Calculated properties

Task: estimate the r2SCAN+D4 result for tetragonal PNCl2 [I-42d].
Answer: highest Γ-point phonon frequency without LO–TO splitting 1286 cm-1

Task: estimate the r2SCAN meta-GGA result for monoclinic Lu2HgO2Br4 [C2/m].
Answer: highest Γ-point phonon frequency without LO–TO splitting 567 cm-1, dominant Raman peak position (120–400 cm⁻¹ window) 190 cm-1, dS/dΩ of the strongest Raman line within 120–400 cm⁻¹ 594.4 10⁻⁹ per cm and steradian, total Raman scattering efficiency in the 120–400 cm⁻¹ range (excluding LO modes) 633.2 10⁻⁹ per cm and steradian and integrated intensity of the strongest Raman peak between 120 and 400 cm⁻¹ relative to the whole spectrum 56 %